ωB97M-V/SMD//B3LYP-D4 gives the aqueous cleavage of the Ta-O bond of TaO(OH)2-OTaO(OH)2 (a cluster model of Ta2O5) by two HF (3 further explicit waters, etchant at 1 mol/L, its parts already together, a path on which the metal first binds the new group) (remark: this method missed its lab check; the change with temperature is unreliable; the metal has fewer neighbors than in many solids, so may react far more easily than its film; the metal may hold too few waters; ωB97M-V's barriers on metals are below measured ones; forms with a further bridge, which can be much lower, were left out) a Gibbs free energy of activation ΔG‡ at 80 °C for the greatest climb from the reactants or any previously reached minimum of 75.0 kJ/mol and a log10 of the pseudo-first-order Eyring rate constant per bond in s⁻¹ at 80 °C and 1 mol/L preassociated etchant of 1.8. transition-state theory on ωB97M-V//r2SCAN+rVV10 gives the reaction N-AlCl2* + H → N-AlCl* + HCl (ligand's removal by a hydrogen atom; following N-H* + AlCl3 → N-AlCl2* + HCl; the grafted Al is bonded to one N and two NH2 of the surface) on AlN(10-10), with one NH2 on each top Al and one H on each top N (0.93 nm² cell) (remark: not checked against measurements; the products lie above the transition state) a log10 of the gas-surface reaction rate in s⁻¹ per free site at a reactant gas pressure of 1 Torr and 100 °C of -10.8, a log10 of the gas-surface reaction rate in s⁻¹ per free site at a reactant gas pressure of 1 Torr and 200 °C of -7.4, a log10 of the gas-surface reaction rate in s⁻¹ per free site at a reactant gas pressure of 1 Torr and 300 °C of -5.1 and a log10 of the gas-surface reaction rate in s⁻¹ per free site at a reactant gas pressure of 1 Torr and 400 °C of -3.6. r2SCAN+rVV10 predicts that tetragonal (P42/nmc) HfO2 with Ba on 3.12% of the cation sites and compensating vacancies on 1.56% of the O sites (clamped to the polar phase's (111) plane at +2% biaxial strain, in its own lowest orientation, one quasi-random Hf31BaO63 cell) (remark: the tetragonal cell is distorted, and is tetragonal only on average) has a cell volume divided by the number of cation sites of 33.80 Å3 and a mean biaxial stress (tension positive) of 5.0 GPa. RPBE-D3(0) on r2SCAN+rVV10 geometries predicts that one molecule of H2O on freestanding holey graphene with one carbon hexagon removed and the 6 C atoms bordering the hole exchanged for O (remark: r2SCAN+rVV10 missed its lab check on the few such cases measured) has an energy of the physisorbed state relative to the separated adsorbate and surface of -0.280 eV. PBEsol ΔSCF on r2SCAN+rVV10 geometries gives an F atom (in F3S; bonded to S; F-S 1.55 Å; one of 2 alike) of reacted SF6 (split into F3S (on O) and 3 × F (on Mo)) on Mo(110)-(2×1) with 0.5 ML of O in threefold hollow sites (coverage 0.89 per nm²) (remark: not checked against measurements; other products may be lower) a F 1s binding energy plus the adsorbate-free surface's work function minus the 1s binding energy of F bonded to S in gaseous SF6 of -2.42 eV. transition-state theory on rev-vdW-DF2//r2SCAN+rVV10 predicts that the reaction O-H* + O-Hf(OH)3* → (O)2Hf(OH)2* + H2O (condensation; following O-H* + HfCl4 → O-HfCl3* + HCl and then O-HfCl3* + H2O → O-HfCl2(OH)* + HCl and then O-HfCl2(OH)* + H2O → O-HfCl(OH)2* + HCl and then O-HfCl(OH)2* + H2O → O-Hf(OH)3* + HCl; the grafted Hf is bonded to one O and one OH of the surface) on a-SiO2 surface, OH coverage 4.1 nm⁻² (1.45 nm² cell) (remark: not checked against measurements; may be largely strain; one patch of a glass that a learned potential made; the products lie above the transition state) has a log10 of the rate coefficient for crossing the barrier, in s⁻¹, at 100 °C of 6.8, a log10 of the rate coefficient for crossing the barrier, in s⁻¹, at 200 °C of 7.9, a log10 of the rate coefficient for crossing the barrier, in s⁻¹, at 300 °C of 8.6 and a log10 of the rate coefficient for crossing the barrier, in s⁻¹, at 400 °C of 9.1. r2SCAN gives an O atom (bonded to 2 In and 1 Ga; 3.99 Å from the defect) at an O vacancy (charge +2; the missing O was bonded to 1 In and 3 Ga; nearest metals In at 2.0 Å, Ga at 2.2 Å, Ga at 2.4 Å, Ga at 2.8 Å and Ga at 3.3 Å) in a-InGaO (In:Ga = 1:5) (remark: not checked against measurements; a learned potential made the glass; includes a lasting rearrangement of the glass; without the cell's charged background, about 0.2 eV higher per unit of positive charge; with the core hole its sign may differ) an O 1s XPS binding energy shift (initial-state approximation) referenced to the mean of all O sites in the defect-free film of 0.00 eV and an initial-state chemical shift of the O 1s XPS binding energy from the same atom's defect-free value of 0.31 eV. r2SCAN+rVV10 gives the etch step (*Ge)GeF3 + HF(g) → *GeH + GeF4(g) (HF breaking the last Ge-Ge back bond; once the site has reacted with 2 HF) on Ge(100)-(2×1), with one H on each dimer atom (1.28 nm² cell) (remark: may include the relief of strain in an etched pit) a new Ge-H bond length in the product of 1.54 Å. HSE06 ΔSCF on r2SCAN+rVV10 geometries gives an O atom (bonded to H and C) of intact adsorbed HCOOH on pristine p(2×2)-reconstructed Si(100) with buckled dimers (coverage 0.85 per nm²) (remark: at best metastable, as a reacted form is lower) an EB(O 1s) (adsorbate-free surface E_vac = 0, calibrated to one experimental line) of 537.06 eV. r2SCAN predicts that a Zn atom (bonded to 4 O at 1.98 to 2.09 Å) in amorphous phase of In-Ga-Zn-O with 3:1:2 cation stoichiometry (defect-free, quenched sample 1) (remark: such values missed their lab check; a learned potential made the glass) has a ⁶⁷Zn C_Q of 25.2 MHz and a η (EFG) of 0.70. rev-vdW-DF2//r2SCAN+rVV10 predicts that MoO2Br2 adsorbed on a full inhibitor layer of acetylacetone (enol) (bound by Hacac + OH* → C5H7O2* + H2O; 3.6 per nm²), less one molecule per cell, on amorphous Al2O3 with 7.2×10¹⁴ OH/cm² (1.11 nm² cell) (remark: not checked against measurements; one patch of a glass that a learned potential made; the slab has a lower form) has an adsorption energy for molecular (undissociated) adsorption, negative if favorable of -0.80 eV. r2SCAN gives Os substituting for Nb at the (112) coherent twin boundary in Nb (Im-3m, cubic) (after sliding sideways from the ideal structure) a QTAIM charge of Os in the site adjacent to the fault plane of -1.83 e, a nearest-neighbor distance of Os on the site nearest the fault plane of 2.745 Å, a QTAIM charge of Os at a site remote from the fault of -1.87 e, a shortest bond length of Os in the bulk-like region away from the fault of 2.79 Å and a relaxation volume Ω_rel in the bulk-like region distant from the fault of -5.6 Å3. r2SCAN predicts that a free-standing 0.8 nm thick (0001) film of MoP (P-6m2) (5 atomic layers, both faces P-terminated) (remark: this method missed its lab check on elements' work functions) has a workfunction ϕ of 5.65 eV. LAK on r2SCAN geometries gives an O atom (neighbours Ga at 1.83 Å (which has 4 O), Ga at 1.90 Å (3 O), Ga at 1.94 Å (5 O); 2.32 Å from the defect) at an O vacancy holding two H (charge +1; as H2; the missing O was bonded to 4 Ga; nearest metals Ga at 1.9 Å, Ga at 2.2 Å, Ga at 2.3 Å, Ga at 2.3 Å and Ga at 3.3 Å) in a-InGaO (In:Ga = 1:2) (remark: a learned potential made the glass; this form is never the stable one in HSE06) a s-orbital spin population in the atom's PAW sphere of 0.004 electrons and a p-projected spin density integrated over the atomic PAW sphere of 0.056 electrons. ωB97M-V//ωB97X-D3(BJ) predicts that the gas-phase dissociation Hf(NMe2)(OH)2 → Hf(OH)2 + NMe2 (remark: not checked against measurements) has a bond dissociation energy D_0 of 3.65 eV. PBEsol on r2SCAN geometries gives an Ge atom dissolved interstitially in amorphous Si3N4 (charge 0, mean over cells' lowest sites) (remark: not checked against measurements; a learned potential made the glass; the guest binds to a flaw of the glass in some cells) a solution energy with respect to elemental bulk Ge of 1.60 eV and a solution energy relative to a free germanium atom of -2.55 eV. r2SCAN+rVV10//rev-vdW-DF2 predicts that the reaction CNH2* → NH2* + C* on Si-terminated ZrSi2(021) (axes c < a < b) (remark: not checked against measurements) has a reaction energy relative to isolated adsorbed species, without coadsorbate interactions of -1.92 eV. r2SCAN ΔSCF on r2SCAN+rVV10 geometries gives an N atom (in C8H25N4Zr; bonded to H, 2 C and Zr; donating an H bond to O) of reacted Zr(NMe2)4 (turned into C8H25N4Zr (with H from the slab, on Hf and O)) on a-HfO2 with OH coverage of 6.7 nm⁻² (coverage 0.84 per nm²) (remark: its lab check passed, but had no case like this; one small patch, and a learned potential made the glass; other products may be lower) an EB(N 1s) (adsorbate-free surface E_vac = 0, calibrated to one experimental line) of 404.27 eV. rev-vdW-DF2//r2SCAN+rVV10 gives the reaction [C4H9S]* + CoCp2 → C5H5* + [C4H9S]Co(C5H5) (CoCp2 = bis(cyclopentadienyl)cobalt) at a full inhibitor layer of butanethiol (bound by BuSH → C4H9S* + ½ H2; 6.1 per nm²) on clean Cu(111) (1.48 nm² cell) (remark: not checked against measurements; an inhibitor lifts off the surface, over an unknown barrier; from a constrained structure, not a true saddle) a ΔETS (vs. separated reactants) of 3.91 eV and an activation barrier from the adsorbed state of 4.23 eV. r2SCAN+rVV10 predicts that one gallium atom on an unsupported 1H-phase WSe2 monolayer with one selenium vacancy on the upper side (where it lands from below) has an atoms-in-molecules (AIM) charge on Ga of 0.59 e, a m_Hirshfeld(Ga) of 0.00 μB, a net spin moment of 1 μB and a r_min(Ga–Se) of 2.72 Å. rev-vdW-DF2 gives As substituting for one Ta atom at a depth of 1.2 Å in Si-terminated TaSi2(10-12) (remark: this method missed its lab check on pure metals; metastable, as the impurity lies lower away from the site; reference state: metastable, as a structure with a displaced host atom lies lower) a segregation energy ΔE_seg referenced to a like site 4.2 Å beneath the surface (negative values favour this site) of -1.72 eV. ωB97X-D3(BJ) gives the transition state of the gas-phase reaction Hf(CH3O)(MeCp)2(CH3) + HOSiH2OSiH2OH → Hf(OSiH2OSiH2OH)(CH3O)(MeCp)2 + CH4 (singlet path; second reactant: a molecular model of a pair of neighbouring silanols; surface modeled: silica) a r_H–C (forming bond) of 1.56 Å and a Mayer bond order between the bond-forming H and C atoms of 0.28. LC-ωPBE-D3(BJ)/SMD//B3LYP-D4 predicts that the aqueous cleavage of the Si-H bond of Si(OSiH3)3-H (a cluster model of silicon's native oxide) by water (helped by HF) (3 further explicit waters, etchant at 1 mol/L, associative path) (remark: this method missed its lab check) has a Gibbs free energy of activation ΔG‡ at 25 °C for the greatest climb from the reactants or any previously reached minimum of 113.4 kJ/mol and a lg(k/s⁻¹) per bond from Eyring theory at 25 °C and c(etchant) = 1 mol/L of -7.1. HSE06 on r2SCAN+rVV10 geometries predicts that Hf0.5Zr0.5O2 (Pca2₁) doped with Ge at 6.25% of the cation sublattice (clamped to the polar phase's (001) plane at -3% biaxial strain, in its own lowest orientation, one quasi-random Hf15Zr15Ge2O64 cell) (remark: not checked against measurements) has a relative energy (polar Pca2_1 film = 0) of -59.3 meV per formula unit. a collision-limit estimate on CCSD(T)//PBE0-D3(BJ) predicts that the gas-phase reaction TaCpCl4 → TaCpCl3 + Cl (remark: not checked against measurements) has a log10 of the upper limit to the high-pressure-limit rate constant (s⁻¹) at 200 °C of -17.0, a log10 of the upper limit to the high-pressure-limit rate constant (s⁻¹) at 300 °C of -10.8 and a log10 of the upper limit to the high-pressure-limit rate constant (s⁻¹) at 400 °C of -6.5. r2SCAN-D4//ωB97X-D3(BJ) predicts that homolytic Sn–allyl bond cleavage in gas-phase Sn(allyl) (remark: not checked against measurements; an atom's spin-orbit lowering may be too small) has a bond dissociation energy D_0 of 2.00 eV. ωB97M-V/SMD//B3LYP-D4 predicts that the third transition state in the aqueous cleavage of the Si-O bond of Si(NH2)3-OSiH3 (a cluster model of silicon oxynitride) by H3PO4 (3 further explicit waters, etchant at 1 mol/L, associative path; at this point: Si-O breaks) has a Wiberg bond order between the central Si and the leaving O of 0.16, an intrinsic atomic orbital partial charge on the central silicon atom of 1.79 e and a leaving-oxygen IAO charge of -0.89 e. LAK ΔSCF on r2SCAN geometries predicts that a Ga atom (neighbours O at 1.80, 1.83, 1.86 and 2.10 Å; nearest metal In at 2.92 Å; 3.09 Å from the defect) at an O vacancy (charge +2; the missing O was bonded to 2 In and 1 Ga; nearest metals In at 2.5 Å, In at 2.6 Å, Ga at 2.9 Å, Ga at 3.1 Å and In at 3.5 Å) in a-InGaO (In:Ga = 3:1) (remark: not checked against measurements; a learned potential made the glass; without the cell's charged background, about 0.2 eV higher per unit of positive charge) has a Ga 2p core-level shift (CLS) from the mean Ga binding energy in the pristine film of 0.32 eV. RPBE predicts that a N-for-Si substitution in Co1 Si1 (P213, cubic) (remark: not checked against measurements) has a defect formation energy relative to the lowest-energy N site at the Co-rich limit where a native defect becomes spontaneous of 0.00 eV, a defect formation energy relative to the lowest-energy N site at the Si-rich limit where a native defect becomes spontaneous of 1.81 eV and a ΔEf relative to the most stable N site (midpoint chemical potentials) of 0.19 eV. rev-vdW-DF2 predicts that an ordered monolayer of the carboxylic acid C11H5F17O2 (R-COOH → RCOO* + H*, R = 1H,1H,2H,2H-perfluorodecyl, H* on a surface anion) on bare monoclinic ZrO2(-111) (2.25 molecules per nm², 1 per cell) (remark: this kind of calculation missed its lab check) has a monolayer height, measured from the uncoated surface's highest atom to the molecules' highest atom with H omitted of 10.5 Å. transition-state theory on HSE06-D3(BJ)//r2SCAN+rVV10 predicts that the reaction PH3(g) → PH2* + H* (dissociative adsorption) at the two atoms of one dimer (bare Si and bare Si) on clean Si(001)-2×1, with one P atom in the nearest like top site that isn't bonded to the site (2.36 nm² cell) (remark: r2SCAN+rVV10 missed its lab check on barriers) has a log10 of the gas-surface reaction rate in s⁻¹ per free site at a reactant gas pressure of 1 Torr and 1000 °C of 4.7. PBEsol gives C at an interstitial site in hcp Co (in the lowest form on its migration path) (remark: the same calculation in RPBE missed its lab check) a V_rel of 6.0 Å3.